First-principles data

| crystal | symmetry | functional | result | observed |
|---|---|---|---|---|
| Sr4SnP | P4/mmm, tetragonal | r2SCAN | E_hull 54 meV per atom; cohesive energy (E_coh) 3.16 eV atom⁻¹; DOS at EF 0.19 per eV per atom; band-structure Sommerfeld coefficient γ_band 2.70 mJ/(mol K²); density 3.73 g/cc; formation enthalpy with spin-orbit coupling -0.856 eV atom⁻¹ | - |
| V3O7 | P21 | r2SCAN+U | E_hull 58 meV per atom; density 4.25 g/cc | V3O7 (C2/c): density = 3.58 g/cm³ |
| In6Bi | R-3, rhombohedral | r2SCAN | E_hull 52 meV per atom | - |
| Ba6SeS4 | Cmcm, orthorhombic | r2SCAN+rVV10 | E_hull 61 meV per atom; cohesive energy (E_coh) 4.73 eV atom⁻¹; DOS at EF 0.31 per eV per atom; band-structure Sommerfeld coefficient γ_band 8.0 mJ/(mol K²); density 4.48 g/cc | - |
| Nb4GaSiC2 | P-6m2, hexagonal | r2SCAN | E_hull 54 meV per atom | - |
| (O2)RhF5 | C2/m, monoclinic | r2SCAN+rVV10 | E_hull 49 meV per atom; cohesive energy (E_coh) 3.13 eV atom⁻¹; DOS at EF 0.74 per eV per atom; band-structure Sommerfeld coefficient γ_band 13.92 mJ/(mol K²); density 3.55 g/cc | - |
| Ce2PH2Cl | P-3m1, trigonal | r2SCAN | E_hull 11 meV per atom | - |
| Ba2MgCu2 | R-3m | r2SCAN+rVV10 | E_hull 65 meV per atom; cohesive energy (E_coh) 2.91 eV atom⁻¹; DOS at EF 0.81 per eV per atom; band-structure Sommerfeld coefficient γ_band 9.50 mJ/(mol K²); density 4.20 g/cc | - |
| HfTiMnIn | P4mm, tetragonal | r2SCAN | E_hull 62 meV per atom | - |
| In7Ga3 | P-1, triclinic | r2SCAN | E_hull 51 meV per atom | - |
| LaYCo8B2 | P6/mmm, hexagonal | r2SCAN | E_hull 75 meV per atom; DOS at EF 0.50 per eV per atom; band-structure Sommerfeld coefficient γ_band 14.2 mJ/(mol K²) | - |
| SmCu4Ag | F-43m, cubic | r2SCAN | E_hull 0.0 meV per atom | - |
| AgIn12Ga6 | R-3, rhombohedral | r2SCAN | E_hull 80 meV per atom | - |
| LiPmSmZn | P4mm, tetragonal | r2SCAN | E_hull 44 meV per atom | - |
| C15 GdFe2 | Fd-3m | r2SCAN | E_hull 8 meV per atom | - |
| Mg4HfPt5 | P4/mmm, tetragonal | r2SCAN | E_hull 48 meV per atom | - |